Relaxed structures from a DFT study of interstitial As at the perfect 60° dislocation in Si (Fd-3m)

They can include metastable forms and reference structures, such as a clean host or a free molecule. Learned potentials proposed many of the starting structures, and made any amorphous part.

The defect in the dipole's cell (AsSi576, charge +1), relaxed in r2SCAN:
577
Lattice="18.2425 -18.9558 -1.0481 21.6862 18.9558 0.6063 0 0 15.3992" pbc="T T T"
Si 23.836 -0.405 -0.197
Si 25.982 0.434 -0.216
Si 17.629 -2.758 -0.066
Si 19.83 -16.197 0.017
Si 22.114 -15.402 0.025
Si 20.046 -6.72 0.049
Si 22.256 -5.928 0.043
Si 15.479 -3.589 0.006
Si 22.103 -3.563 -0.044
Si 24.31 -2.745 -0.03
Si 15.5 -15.413 0.082
Si 15.647 -13.063 0.149
Si 22.276 -13.034 0.073
Si 24.55 -12.274 0.109
Si 17.852 -12.239 0.097
Si 17.893 -9.881 0.112
Si 24.592 -9.88 0.103
Si 20.103 -9.083 0.083
Si 26.837 -6.657 0.108
Si 15.645 -5.939 0.089
Si 29.085 -3.309 0.109
Si 11.296 -3.174 0.146
Si 13.546 -9.126 0.188
Si 26.848 -9.083 0.157
Si 13.501 -6.812 0.153
Si 29.09 -5.767 0.164
Si 31.519 -2.596 0.289
Si 10.892 -0.926 0.332
Si 11.346 -9.845 0.362
Si 9.124 -6.135 0.491
Si 38.816 -0.422 0.522
Si 32.276 -0.296 0.479
Si 34.535 0.432 0.536
Si 6.908 -6.771 0.618
Si 9.141 -3.85 0.592
Si 4.989 -2.752 0.763
Si 34.968 2.766 0.751
Si 33.033 6.811 0.912
Si 5.434 -0.416 0.973
Si 7.708 0.308 1.04
Si 1.16 0.415 0.978
Si 8.401 2.615 1.133
Si 30.762 3.986 1.069
Si 30.799 6.247 1.085
Si 29.052 0.939 1.17
Si 28.591 9.882 1.168
Si 10.844 3.283 1.338
Si 10.842 5.734 1.29
Si 26.426 6.84 1.346
Si 13.086 9.046 1.302
Si 26.39 9.155 1.315
Si 15.336 9.868 1.349
Si 15.374 12.271 1.33
Si 28.63 3.188 1.357
Si 17.68 5.909 1.422
Si 24.293 5.937 1.399
Si 13.096 6.622 1.351
Si 19.891 6.709 1.426
Si 19.836 9.073 1.393
Si 22.047 9.878 1.375
Si 22.092 12.238 1.391
Si 17.651 13.032 1.39
Si 24.298 13.071 1.35
Si 17.808 15.405 1.429
Si 24.453 15.421 1.418
Si 15.628 2.723 1.489
Si 22.305 2.747 1.539
Si 17.837 3.544 1.508
Si 24.452 3.583 1.479
Si 20.106 16.195 1.462
Si 13.978 -0.455 1.671
Si 20.538 -0.416 1.712
Si 27.188 -0.287 1.742
Si 16.118 0.387 1.655
Si 22.713 0.403 1.714
Si 18.755 -3.568 1.875
Si 25.54 -3.5 1.925
Si 14.377 -2.803 1.926
Si 20.938 -2.763 1.858
Si 16.532 -16.229 1.983
Si 18.766 -15.393 1.954
Si 18.934 -13.034 2.009
Si 21.172 -12.236 1.999
Si 21.22 -9.869 2.006
Si 16.798 -9.09 2.042
Si 23.458 -9.082 2.018
Si 16.737 -6.738 2.014
Si 23.417 -6.703 1.977
Si 18.921 -5.927 1.965
Si 25.652 -5.886 2.009
Si 27.781 -2.606 1.972
Si 14.582 -12.248 2.081
Si 14.614 -9.912 2.106
Si 27.973 -9.928 2.1
Si 30.225 -6.626 2.112
Si 12.435 -6.177 2.131
Si 12.363 -3.896 2.052
Si 32.51 -5.871 2.207
Si 32.632 -3.477 2.224
Si 10.234 -9.142 2.326
Si 34.982 -2.751 2.326
Si 31.178 0.741 2.272
Si 10.228 -6.844 2.38
Si 35.521 -0.424 2.446
Si 37.786 0.389 2.46
Si 5.864 -5.968 2.573
Si 8.122 -2.948 2.552
Si 5.937 -3.64 2.659
Si 33.963 3.638 2.69
Si 10.846 -0.893 2.777
Si 31.764 2.954 2.84
Si 34.062 5.966 2.798
Si 2.195 -0.398 2.904
Si 4.482 0.405 2.941
Si 8.568 -0.667 2.961
Si 4.955 2.741 2.998
Si 29.698 6.889 3.05
Si 7.302 3.462 3.06
Si 7.421 5.852 3.091
Si 29.688 9.18 3.083
Si 9.71 6.592 3.191
Si 11.961 9.894 3.204
Si 25.304 9.947 3.235
Si 12.153 2.621 3.318
Si 14.29 5.869 3.296
Si 27.537 6.083 3.252
Si 16.522 6.691 3.33
Si 23.193 6.729 3.324
Si 16.479 9.073 3.284
Si 23.135 9.084 3.297
Si 18.717 9.864 3.312
Si 18.764 12.236 3.316
Si 25.339 12.27 3.264
Si 21.006 13.031 3.323
Si 25.548 2.8 3.423
Si 14.401 3.488 3.378
Si 21.181 3.559 3.448
Si 27.618 3.762 3.364
Si 21.009 5.917 3.36
Si 21.179 15.393 3.379
Si 23.426 16.222 3.369
Si 12.694 0.305 3.5
Si 18.998 2.745 3.456
Si 17.223 -0.425 3.622
Si 19.387 0.398 3.611
Si 23.906 -0.396 3.662
Si 26.066 0.482 3.654
Si 22.105 -3.558 3.803
Si 17.634 -2.767 3.79
Si 24.319 -2.743 3.819
Si 19.824 -16.195 3.868
Si 15.471 -15.424 3.914
Si 22.106 -15.395 3.875
Si 22.273 -13.03 3.922
Si 17.844 -12.247 3.942
Si 20.101 -9.085 3.929
Si 20.047 -6.721 3.893
Si 15.639 -5.952 3.944
Si 22.26 -5.925 3.888
Si 15.487 -3.599 3.85
Si 29.075 -3.321 3.947
Si 11.219 -2.991 3.862
Si 15.634 -13.07 3.983
Si 24.546 -12.27 3.956
Si 17.889 -9.887 3.959
Si 24.591 -9.878 3.95
Si 26.847 -9.083 4.004
Si 26.834 -6.658 3.954
Si 29.085 -5.772 4.007
Si 13.544 -9.173 4.064
Si 13.511 -6.864 4.056
Si 31.498 -2.642 4.139
Si 11.339 -9.89 4.214
Si 32.068 -0.307 4.181
Si 9.133 -6.086 4.332
Si 34.407 0.416 4.324
Si 9.133 -3.789 4.418
Si 38.811 -0.429 4.371
Si 6.922 -6.753 4.477
Si 5.009 -2.746 4.626
Si 34.931 2.739 4.57
Si 1.138 0.42 4.822
Si 30.813 3.798 4.847
Si 33.019 6.759 4.759
Si 5.539 -0.423 4.862
Si 30.81 6.094 4.906
Si 7.881 0.289 4.978
Si 8.436 2.623 4.992
Si 28.601 9.892 5.041
Si 10.849 5.741 5.142
Si 26.419 6.88 5.145
Si 13.088 9.051 5.147
Si 26.388 9.186 5.141
Si 10.86 3.292 5.195
Si 24.298 5.946 5.249
Si 13.1 6.627 5.199
Si 19.832 9.075 5.242
Si 15.343 9.854 5.2
Si 22.044 9.879 5.227
Si 15.389 12.247 5.184
Si 22.09 12.241 5.243
Si 17.66 13.017 5.247
Si 24.3 13.068 5.214
Si 15.616 2.719 5.335
Si 28.701 3.03 5.296
Si 24.46 3.591 5.344
Si 17.676 5.904 5.27
Si 19.886 6.708 5.279
Si 17.83 15.384 5.292
Si 24.465 15.421 5.282
Si 20.113 16.187 5.316
Si 22.309 2.754 5.389
Si 17.831 3.537 5.357
Si 13.847 -0.504 5.494
Si 20.545 -0.416 5.547
Si 16.014 0.373 5.492
Si 22.706 0.408 5.536
Si 27.202 -0.344 5.629
Si 18.757 -3.573 5.727
Si 20.939 -2.764 5.707
Si 16.5 -16.23 5.826
Si 18.747 -15.4 5.802
Si 21.165 -12.243 5.849
Si 23.409 -6.713 5.826
Si 18.926 -5.931 5.814
Si 12.29 -3.735 5.814
Si 25.529 -3.52 5.776
Si 14.378 -2.811 5.763
Si 27.775 -2.654 5.823
Si 18.923 -13.041 5.858
Si 14.593 -12.273 5.933
Si 21.213 -9.876 5.855
Si 27.972 -9.929 5.947
Si 16.798 -9.094 5.891
Si 23.452 -9.092 5.867
Si 16.742 -6.74 5.863
Si 12.384 -6.06 5.946
Si 25.643 -5.902 5.859
Si 14.626 -9.947 5.964
Si 30.223 -6.632 5.956
Si 32.514 -5.896 6.05
Si 32.639 -3.509 6.057
Si 10.239 -9.136 6.161
Si 10.217 -6.834 6.217
Si 34.978 -2.759 6.17
Si 35.461 -0.42 6.244
Si 31.342 0.636 6.177
Si 37.751 0.388 6.288
Si 29.045 0.9 6.256
Si 5.873 -5.946 6.425
Si 8.181 -2.945 6.425
Si 5.976 -3.619 6.521
Si 33.995 3.622 6.541
Si 34.072 5.95 6.648
Si 2.174 -0.394 6.729
Si 4.442 0.417 6.748
Si 31.82 2.89 6.699
Si 4.956 2.746 6.837
Si 8.77 -0.724 6.919
Si 7.302 3.476 6.899
Si 7.419 5.861 6.934
Si 29.734 6.792 6.887
Si 29.717 9.111 6.925
Si 9.709 6.595 7.037
Si 27.59 3.923 7.133
Si 14.285 5.858 7.145
Si 27.501 6.197 7.07
Si 16.481 9.054 7.133
Si 23.137 9.087 7.148
Si 11.961 9.89 7.051
Si 25.319 9.919 7.098
Si 25.355 12.255 7.121
Si 12.154 2.588 7.175
Si 14.396 3.475 7.229
Si 21.014 5.916 7.211
Si 16.519 6.676 7.18
Si 23.198 6.733 7.175
Si 18.714 9.856 7.166
Si 18.763 12.226 7.173
Si 21.002 13.027 7.176
Si 21.174 15.387 7.233
Si 23.412 16.227 7.215
Si 18.999 2.746 7.306
Si 25.584 2.786 7.267
Si 21.183 3.554 7.3
Si 17.223 -0.421 7.441
Si 12.755 0.276 7.422
Si 19.4 0.398 7.447
Si 23.805 -0.41 7.501
Si 25.946 0.421 7.482
Si 17.627 -2.763 7.634
Si 19.827 -16.199 7.71
Si 22.112 -15.404 7.722
Si 20.041 -6.726 7.745
Si 22.251 -5.933 7.737
Si 15.477 -3.597 7.705
Si 22.095 -3.567 7.652
Si 24.301 -2.749 7.664
Si 15.472 -15.426 7.782
Si 15.633 -13.076 7.845
Si 22.274 -13.037 7.769
Si 24.548 -12.279 7.807
Si 17.841 -12.248 7.793
Si 17.885 -9.889 7.809
Si 24.589 -9.886 7.8
Si 20.097 -9.088 7.779
Si 26.83 -6.67 7.803
Si 15.639 -5.949 7.787
Si 29.075 -3.34 7.8
Si 11.296 -3.176 7.845
Si 13.537 -9.149 7.883
Si 26.845 -9.093 7.854
Si 13.496 -6.83 7.85
Si 29.084 -5.791 7.858
Si 31.521 -2.703 7.976
Si 10.892 -0.928 8.031
Si 32.25 -0.417 8.034
Si 11.335 -9.873 8.056
Si 9.123 -6.135 8.19
Si 38.805 -0.424 8.205
Si 34.495 0.402 8.21
Si 6.91 -6.779 8.313
Si 9.14 -3.851 8.291
Si 34.931 2.739 8.441
Si 4.984 -2.742 8.462
Si 28.889 0.962 8.635
Si 33.029 6.776 8.596
Si 5.434 -0.41 8.671
Si 7.709 0.309 8.739
Si 1.153 0.415 8.671
Si 30.843 3.695 8.731
Si 8.402 2.615 8.831
Si 30.854 6.026 8.784
Si 28.595 9.871 8.858
Si 10.843 3.28 9.035
Si 10.841 5.729 8.986
Si 13.095 6.615 9.045
Si 13.086 9.035 8.992
Si 26.395 9.142 9.017
Si 15.343 9.833 9.047
Si 15.389 12.219 9.027
Si 28.625 3.184 9.058
Si 17.677 5.909 9.122
Si 24.298 5.935 9.099
Si 19.888 6.708 9.127
Si 26.437 6.823 9.051
Si 19.832 9.072 9.093
Si 22.043 9.878 9.077
Si 22.089 12.238 9.092
Si 17.654 13.016 9.099
Si 24.294 13.072 9.053
Si 17.818 15.39 9.148
Si 24.451 15.422 9.119
Si 15.626 2.721 9.188
Si 22.317 2.745 9.239
Si 17.833 3.544 9.208
Si 24.47 3.58 9.178
Si 20.109 16.189 9.17
Si 13.977 -0.458 9.371
Si 20.543 -0.415 9.42
Si 27.166 -0.339 9.43
Si 16.117 0.386 9.357
Si 22.723 0.402 9.429
Si 18.765 -15.395 9.646
Si 18.755 -3.569 9.574
Si 25.521 -3.523 9.616
Si 14.376 -2.806 9.625
Si 20.94 -2.763 9.559
Si 16.529 -16.228 9.675
Si 18.932 -13.035 9.704
Si 21.169 -12.242 9.695
Si 21.214 -9.874 9.702
Si 16.793 -9.096 9.74
Si 23.451 -9.094 9.714
Si 16.734 -6.742 9.712
Si 23.405 -6.714 9.672
Si 18.92 -5.929 9.664
Si 25.637 -5.912 9.703
Si 12.362 -3.902 9.749
Si 27.766 -2.669 9.667
Si 30.936 0.545 9.669
Si 14.574 -12.261 9.78
Si 14.606 -9.922 9.805
Si 27.964 -9.948 9.797
Si 30.211 -6.672 9.804
Si 12.433 -6.184 9.827
Si 32.512 -5.944 9.895
Si 32.638 -3.573 9.885
Si 10.235 -9.153 10.019
Si 34.97 -2.766 10.04
Si 10.227 -6.854 10.075
Si 35.516 -0.434 10.114
Si 37.785 0.384 10.146
Si 5.861 -5.961 10.26
Si 8.122 -2.947 10.25
Si 5.935 -3.634 10.352
Si 33.933 3.618 10.389
Si 10.846 -0.895 10.476
Si 34.043 5.952 10.497
Si 2.19 -0.397 10.598
Si 4.478 0.404 10.639
Si 8.568 -0.667 10.66
Si 4.953 2.739 10.695
Si 31.771 2.726 10.748
Si 29.72 6.831 10.699
Si 29.698 9.136 10.749
Si 7.299 3.456 10.758
Si 7.416 5.844 10.788
Si 9.706 6.579 10.887
Si 11.958 9.863 10.897
Si 25.305 9.94 10.933
Si 12.151 2.62 11.017
Si 14.287 5.869 10.995
Si 27.554 6.051 10.954
Si 16.521 6.686 11.035
Si 23.192 6.726 11.022
Si 16.479 9.065 10.993
Si 23.135 9.082 10.994
Si 18.716 9.858 11.017
Si 18.766 12.228 11.023
Si 25.34 12.266 10.962
Si 21.006 13.029 11.026
Si 25.562 2.787 11.123
Si 14.399 3.488 11.077
Si 21.181 3.557 11.143
Si 27.644 3.725 11.096
Si 21.008 5.916 11.059
Si 21.184 15.39 11.083
Si 23.427 16.223 11.071
Si 12.693 0.304 11.199
Si 18.998 2.746 11.154
Si 17.225 -0.424 11.324
Si 19.389 0.399 11.315
Si 23.946 -0.393 11.374
Si 26.123 0.481 11.375
Si 15.489 -3.597 11.55
Si 22.11 -3.554 11.503
Si 17.636 -2.766 11.49
Si 24.327 -2.745 11.521
Si 19.82 -16.199 11.563
Si 15.54 -15.351 11.614
Si 22.101 -15.404 11.573
Si 22.262 -13.042 11.62
Si 17.869 -12.218 11.64
Si 24.566 -9.911 11.649
Si 20.111 -9.073 11.628
Si 20.053 -6.712 11.593
Si 15.641 -5.95 11.643
Si 22.265 -5.921 11.588
Si 28.956 -3.554 11.635
Si 11.219 -2.994 11.559
As 30.524 -0.747 11.561
Si 15.665 -13.016 11.688
Si 24.532 -12.293 11.655
Si 17.901 -9.866 11.658
Si 26.815 -9.14 11.704
Si 26.774 -6.743 11.652
Si 29.008 -5.93 11.707
Si 31.315 -2.947 11.715
Si 13.546 -9.17 11.763
Si 13.512 -6.861 11.754
Si 11.339 -9.886 11.912
Si 9.133 -6.09 12.027
Si 34.648 0.562 12.046
Si 32.336 0.678 12.042
Si 9.133 -3.793 12.115
Si 38.808 -0.431 12.064
Si 6.92 -6.752 12.153
Si 5.011 -2.747 12.325
Si 35.017 2.869 12.289
Si 1.134 0.419 12.516
Si 33.017 6.763 12.464
Si 5.536 -0.424 12.56
Si 30.771 3.848 12.61
Si 30.795 6.136 12.603
Si 7.879 0.288 12.677
Si 8.434 2.622 12.692
Si 28.599 9.895 12.699
Si 10.847 5.737 12.843
Si 26.426 6.863 12.841
Si 26.392 9.174 12.833
Si 10.858 3.29 12.896
Si 24.3 5.941 12.942
Si 13.098 6.623 12.901
Si 13.085 9.045 12.851
Si 19.834 9.072 12.944
Si 15.339 9.851 12.91
Si 22.046 9.878 12.926
Si 15.384 12.244 12.897
Si 22.093 12.239 12.943
Si 17.656 13.013 12.949
Si 24.302 13.068 12.911
Si 15.615 2.722 13.035
Si 24.454 3.584 13.035
Si 17.675 5.905 12.975
Si 19.886 6.706 12.979
Si 17.828 15.381 12.997
Si 24.468 15.421 12.98
Si 20.112 16.185 13.016
Si 22.306 2.751 13.081
Si 28.697 2.996 13.064
Si 17.83 3.538 13.057
Si 13.845 -0.502 13.194
Si 20.559 -0.414 13.247
Si 16.012 0.375 13.191
Si 22.725 0.408 13.238
Si 18.763 -3.566 13.428
Si 20.946 -2.76 13.408
Si 27.305 -0.329 13.366
Si 16.522 -16.22 13.528
Si 18.763 -15.395 13.502
Si 23.407 -6.712 13.53
Si 18.934 -5.922 13.515
Si 12.291 -3.731 13.512
Si 25.534 -3.519 13.481
Si 14.379 -2.808 13.462
Si 27.788 -2.674 13.522
Si 18.93 -13.034 13.559
Si 14.619 -12.233 13.641
Si 21.169 -12.241 13.55
Si 21.214 -9.872 13.557
Si 16.813 -9.075 13.593
Si 23.452 -9.093 13.568
Si 16.751 -6.726 13.564
Si 12.386 -6.054 13.644
Si 25.641 -5.908 13.562
Si 14.64 -9.915 13.668
Si 27.966 -9.937 13.652
Si 30.21 -6.648 13.666
Si 32.49 -5.852 13.741
Si 32.583 -3.432 13.735
Si 34.957 -2.729 13.845
Si 10.238 -9.132 13.861
Si 10.219 -6.83 13.915
Si 35.507 -0.402 13.986
Si 37.786 0.394 13.998
Si 5.879 -5.955 14.115
Si 8.183 -2.948 14.124
Si 29.134 0.903 14.125
Si 31.442 0.974 14.144
Si 5.979 -3.626 14.217
Si 34.034 3.7 14.274
Si 2.17 -0.394 14.428
Si 4.44 0.413 14.449
Si 34.099 6.013 14.361
Si 4.952 2.743 14.538
Si 31.814 3.196 14.544
Si 8.769 -0.725 14.618
Si 7.3 3.473 14.6
Si 7.415 5.856 14.636
Si 29.699 6.876 14.562
Si 29.695 9.173 14.602
Si 9.707 6.59 14.741
Si 14.285 5.862 14.849
Si 27.496 6.19 14.776
Si 16.478 9.063 14.843
Si 23.141 9.085 14.844
Si 11.959 9.88 14.76
Si 25.322 9.919 14.789
Si 25.358 12.255 14.816
Si 12.155 2.59 14.876
Si 14.397 3.479 14.931
Si 27.553 3.908 14.859
Si 21.016 5.916 14.908
Si 16.518 6.683 14.886
Si 23.2 6.731 14.87
Si 18.715 9.857 14.867
Si 18.764 12.226 14.873
Si 21.004 13.026 14.875
Si 21.177 15.387 14.931
Si 23.414 16.226 14.913
Si 18.999 2.746 15.003
Si 25.556 2.786 14.964
Si 21.182 3.555 14.995
Si 17.224 -0.418 15.137
Si 12.754 0.278 15.122
Si 19.4 0.399 15.141
